First-principles data

crystal  symmetry  case  method  result
AlAsSSe3  No. 1  -0.8% uniaxial strain along [010]  QSGW  calculated direct band gap 3.072 eV
Li4Sr4As3P  No. 6  at 2 GPa  HSE03  calculated direct band gap 1.497 eV
Mg2Sn3ZnO6  No. 6  -  DFT-LDA  calculated direct band gap 1.456 eV
C12H16Cl4N2O6Pt  P-1  at 8 GPa  HISS  calculated direct band gap 2.696 eV; mh* (harmonic average over directions) 1.612 mₑ